First-principles data

At the r²SCAN on r²SCAN+rVV10 geometries level, one NH3 molecule in densified amorphous SiO2 (at one cell's bottleneck, in a ring of 10 Si and 10 O atoms, centred 1.52 Å from the nearest atom of the undisturbed glass, closest contact H to O 1.79 Å) (remark: not checked against measurements; the glass is a bond-switching model; one of the path's saddles is unconfirmed, so the barrier may be too low; a lower path may be missing) shows a barrier to permeation (highest point of the easiest path through the glass, relative to the free gas) of 1.22 eV and a barrier to diffusion (highest point of the easiest path through the glass, relative to the lowest site) of 1.74 eV.

According to rev-vdW-DF2 on r²SCAN+rVV10 geometries, one NO molecule in OSG (SiCOH) with two methyl groups per three Si atoms (modeled as Si27C18O45H54) (closest guest–host pair N···H at 2.51 Å, in one cell's bottleneck centred 1.68 Å from the nearest atom of the glass without the guest) (remark: not checked against measurements; the glass is a bond-switching model; the search can miss sites where the gas takes an electron or reacts; one of the path's saddles is unconfirmed, so the barrier may be too low; the top is approximate, as no saddle converged) has a barrier to permeation (highest point of the easiest path through the glass, relative to the free gas) of 0.00 eV and a barrier to diffusion (highest point of the easiest path through the glass, relative to the lowest site) of 0.29 eV.